Simulation summary

r2SCAN run on Ge finished: lattice constant a = 5.674 Å; vs experiment: a = 5.658 Å (diamond, table headed low temperature)
PBEsol run on Fe3Pt4PdNi4 (space group Pm) finished: lattice constant a = 5.220 Å, b-axis lattice constant = 3.754 Å, cell parameter along the c axis = 8.169 Å